[r2SCAN+rVV10] polar orthorhombic (Pca21) ZrO2 with Sc on 3.12% of the cation sites and V on 3.12% of the cation sites, stress-free, one quasi-random Zr30ScVO64 cell: mean bond length of V = 1.845 Å